Formula	Symmetry	Functional	Bulk modulus [GPa]
NiCoB2	Amm2	PET-OMat-S (machine-learned potential)	275